{"compound": "Lu-doped antipolar orthorhombic Pbca ZrO₂ with 6.25% Lu on the cation sites and 1.56% charge-compensating O vacancies on the O sites", "system": "epitaxially strained to the (111) plane of the polar phase at -2% biaxial strain, in its own lowest-energy orientation, single Zr₃₀Lu₂O₆₃ SQS", "method": "DFT-r2SCAN", "remark": "not checked against measurements", "relative energy (polar Pca2_1 film = 0) [meV per formula unit]": -8.8}
{"compound": "polar orthorhombic (Pca21) HfO2 with Lu on 6.25% of the cation sites and compensating vacancies on 1.56% of the O sites", "system": "clamped to the polar phase's (111) plane at +2% biaxial strain, in its own lowest orientation, one quasi-random Hf30Lu2O63 cell", "method": "r2SCAN+rVV10", "remark": "not checked against measurements", "relative energy (polar Pca2_1 film = 0) [meV per formula unit]": 0.0}
{"compound": "Y-doped antipolar orthorhombic Pbca HfO₂ with 6.25% Y on the cation sites and 1.56% charge-compensating O vacancies on the O sites", "system": "epitaxially strained to the (001) plane of the polar phase at -1% biaxial strain, in its own lowest-energy orientation, single Hf₃₀Y₂O₆₃ SQS", "method": "DFT (LDA)", "remark": "not checked against measurements", "relative energy (polar Pca2_1 film = 0) [meV per formula unit]": -13.4}
{"compound": "polar o-HfO₂ with 6.25% of the cations replaced by Sn", "system": "epitaxially strained to the (001) plane of the polar phase at -2% biaxial strain, in its own lowest-energy orientation, single Hf₃₀Sn₂O₆₄ SQS", "method": "DFT (LDA)", "remark": "not checked against measurements", "relative energy (polar Pca2_1 film = 0) [meV per formula unit]": -23.5}
{"compound": "polar o-HfO₂ with 12.5% of the cations replaced by Al and 3.12% of the O sites left vacant as compensation", "system": "epitaxially strained to the (111) plane of the polar phase at 0% biaxial strain, in its own lowest-energy orientation, single Hf₂₈Al₄O₆₂ SQS", "method": "DFT-PBEsol", "remark": "not checked against measurements; a more distorted form of the stress-free polar phase is lower", "relative energy (polar Pca2_1 film = 0) [meV per formula unit]": 0.0}
{"compound": "monoclinic (P21/c) HfO2 with Y on 12.5% of the cation sites and compensating vacancies on 3.12% of the O sites", "system": "clamped to the polar phase's (001) plane at +2% biaxial strain, in its own lowest orientation, one quasi-random Hf28Y4O62 cell", "method": "HSE06 on r2SCAN+rVV10 geometries", "remark": "not checked against measurements", "relative energy (polar Pca2_1 film = 0) [meV per formula unit]": -65.9}
{"compound": "Sc-doped antipolar orthorhombic Pbca HfO₂ with 6.25% Sc on the cation sites and 1.56% charge-compensating O vacancies on the O sites", "system": "epitaxially strained to the (111) plane of the polar phase at -1% biaxial strain, in its own lowest-energy orientation, single Hf₃₀Sc₂O₆₃ SQS", "method": "r2SCAN+rVV10", "remark": "not checked against measurements", "relative energy (polar Pca2_1 film = 0) [meV per formula unit]": -19.9}
{"compound": "Pbca-ZrO₂ (antipolar orthorhombic polymorph)", "system": "epitaxially strained to the (011) plane of the polar phase at +3% biaxial strain, in its own lowest-energy orientation", "method": "DFT-PBEsol", "remark": "not checked against measurements", "relative energy (polar Pca2_1 film = 0) [meV per formula unit]": 7.9}
{"compound": "polar orthorhombic (Pca21) Hf0.5Zr0.5O2 with Sr on 3.12% of the cation sites and compensating vacancies on 1.56% of the O sites", "system": "clamped to the polar phase's (111) plane at -2% biaxial strain, in its own lowest orientation, one quasi-random Zr16Hf15SrO63 cell", "method": "HSE06 on r2SCAN+rVV10 geometries", "remark": "not checked against measurements", "relative energy (polar Pca2_1 film = 0) [meV per formula unit]": 0.0}
{"compound": "P21/c HfO₂ with 6.25% of the cations replaced by Nd, charge-balanced by O vacancies at 1.56% site concentration", "system": "epitaxially strained to the (001) plane of the polar phase at -2% biaxial strain, in its own lowest-energy orientation, single Hf₃₀Nd₂O₆₃ SQS", "method": "r2SCAN+rVV10", "remark": "not checked against measurements", "relative energy (polar Pca2_1 film = 0) [meV per formula unit]": -11.5}
{"compound": "polar orthorhombic (Pca21) Hf0.5Zr0.5O2 with Gd on 6.25% of the cation sites and compensating vacancies on 1.56% of the O sites", "system": "clamped to the polar phase's (001) plane at +2% biaxial strain, in its own lowest orientation, one quasi-random Hf15Zr15Gd2O63 cell", "method": "DFT-r2SCAN", "remark": "not checked against measurements", "relative energy (polar Pca2_1 film = 0) [meV per formula unit]": -14.4}
{"compound": "Gd-doped antipolar orthorhombic Pbca HfO₂ with 6.25% Gd on the cation sites and 1.56% charge-compensating O vacancies on the O sites", "system": "epitaxially strained to the (111) plane of the polar phase at +1% biaxial strain, in its own lowest-energy orientation, single Hf₃₀Gd₂O₆₃ SQS", "method": "DFT-r2SCAN", "remark": "not checked against measurements", "relative energy (polar Pca2_1 film = 0) [meV per formula unit]": -11.6}
{"compound": "polar orthorhombic (Pca21) Hf0.5Zr0.5O2 with Ba on 3.12% of the cation sites and compensating vacancies on 1.56% of the O sites", "system": "clamped to the polar phase's (111) plane at -3% biaxial strain, in its own lowest orientation, one quasi-random Zr16Hf15BaO63 cell", "method": "DFT (LDA)", "remark": "not checked against measurements", "relative energy (polar Pca2_1 film = 0) [meV per formula unit]": 0.0}
{"compound": "tetragonal (P42/nmc) Hf0.5Zr0.5O2 with Ga on 12.5% of the cation sites and compensating vacancies on 3.12% of the O sites", "system": "clamped to the polar phase's (111) plane at 0% biaxial strain, in its own lowest orientation, one quasi-random Hf14Zr14Ga4O62 cell", "method": "HSE06 on r2SCAN+rVV10 geometries", "remark": "the same calculation in r2SCAN+rVV10 missed its lab check; the tetragonal cell is distorted, and is tetragonal only on average", "relative energy (polar Pca2_1 film = 0) [meV per formula unit]": -22.9}
{"compound": "tetragonal P42/nmc HfO₂ with La substituting 6.25% of the cation sites and charge-compensating vacancies on 1.56% of the O sites", "system": "epitaxially strained to the (001) plane of the polar phase at -1% biaxial strain, in its own lowest-energy orientation, single Hf₃₀La₂O₆₃ SQS", "method": "HSE06 on r2SCAN+rVV10 geometries", "remark": "the same calculation in r2SCAN+rVV10 missed its lab check; the tetragonal cell is distorted, and is tetragonal only on average", "relative energy (polar Pca2_1 film = 0) [meV per formula unit]": 24.5}
{"compound": "antipolar orthorhombic Pbca ZrO₂ with a titanium cation fraction of 12.5%", "system": "epitaxially strained to the (111) plane of the polar phase at 0% biaxial strain, in its own lowest-energy orientation, single Zr₂₈Ti₄O₆₄ SQS", "method": "DFT-PBEsol", "remark": "not checked against measurements", "relative energy (polar Pca2_1 film = 0) [meV per formula unit]": -4.6}